First-principles data

Within r2SCAN+rVV10, Sn substituting for Zn (6-fold site) in Zn2TiO4 in P4322 (1 in 8) is found to have a net spin magnetic moment per cell of 2 Bohr magnetons and a largest atomic spin magnetic moment of 0.608 Bohr magnetons.